S at the Σ9 symmetric tilt grain boundary with [1-10] tilt axis and (114) habit plane in fcc Ir, ground-state solute position, one solute per 1.25 nm² of boundary by r²SCAN -> shortest S-Ir distance from the solute 2.23 Å, Bader charge of the S solute -0.28 e, Voronoi volume of the S solute 12.1 Å³
S substituting for Al at the Σ3 (112)[1-10] symmetric tilt grain boundary in CsCl-type IrAl, most stable site, one solute atom per 0.88 nm² by r²SCAN -> shortest S-Ir distance from the solute 2.32 Å, shortest S-Al distance from the solute 2.46 Å, Bader charge of the S solute -0.77 e, Voronoi volume of the S solute 14.4 Å³
S at the coincidence interface of Ir(111) with Al-terminated α-Al2O3(0001), most stable site, one solute atom per 0.77 nm², matched at 3:1 surface cells, rotated by 30°, Al2O3 strained by -1.1% and -1.1% by r²SCAN (remark: an idealized interface, with no sites tried inside the Al2O3) -> shortest S-Ir distance from the solute 2.30 Å, shortest S-O distance from the solute 2.80 Å, shortest S-Al distance from the solute 2.97 Å, Bader charge of the S solute -0.27 e, Voronoi volume of the S solute 14.7 Å³